Computed values

Task: estimate the LDA result for Rb2TeF4Br2 [I4/mmm].
Answer: theoretical band gap 2.08 eV

Q: What does PBEsol give for Zr<sub>2</sub>ReRh [#123] (in the Zr<sub>2</sub>FeRh lattice)?
A: The theoretical band gap is 0.00 eV.

Task: estimate the TPSS result for SnSi7 [P-4m2] (-0.5% biaxial strain in the (001) plane).
Answer: theoretical band gap 0.33 eV

Task: estimate the OFR2 result for ordered BeSe<sub>0.5</sub>Te<sub>0.5</sub> [#122] ((100) in-plane biaxial strain of +1.5%).
Answer: theoretical band gap 2.27 eV

Q: What does PBEsol+D3(BJ) give for Mg<sub>6</sub>Ga<sub>3</sub>Si<sub>2</sub>Ge [#5]?
A: The theoretical band gap is 0.00 eV.

Q: What does HSE06 give for ordered Cs<sub>0.5</sub>K<sub>0.5</sub>CdAs<sub>0.5</sub>P<sub>0.5</sub> [#12]?
A: The theoretical band gap is 0.76 eV.

Task: estimate the HSE06 result for HfTaWMo [Pm].
Answer: theoretical band gap 0.00 eV

Task: estimate the HSE12 result for ordered ZrS<sub>0.5</sub>SeTe<sub>0.5</sub> [#6] (uniaxial [001] strain of +2.4%, laterally clamped).
Answer: theoretical band gap 0.61 eV

Task: estimate the HSE06 result for CdGa2SnAs4 [I-42m].
Answer: theoretical band gap 0.55 eV

Task: estimate the M05-2X result for wurtzite zinc sulfide [#186].
Answer: theoretical band gap 5.80 eV
As measured, it has a band gap of 3.91 eV (2H, 2 K, gap at Gamma).

Q: What does GAM give for BaInO<sub>6</sub>I [#149]?
A: The theoretical band gap is 2.17 eV.

Task: estimate the HISS result for AlB2-type yttrium disilicide.
Answer: theoretical band gap 0.00 eV
As measured, YSi2 (phase not stated) has a band gap of 0 eV (metallic, no gap).

Q: What does r2SCAN give for Rb<sub>5</sub>AuO<sub>2</sub>Te [#123] (in the K<sub>5</sub>AuO<sub>2</sub>Te lattice)?
A: The theoretical band gap is 1.34 eV.

Task: estimate the PBEsol+DMFT result for Pd<sub>6</sub>CuAg<sub>2</sub>Zn<sub>3</sub> [#2].
Answer: theoretical band gap 0.00 eV

Task: estimate the GW (G₀W₀@r²SCAN) result for KMg<sub>4</sub>Sb<sub>3</sub> [#166].
Answer: theoretical band gap 1.57 eV

Q: What does HISS give for ScPt2Zn3 [P6/mmm]?
A: The theoretical band gap is 0.00 eV.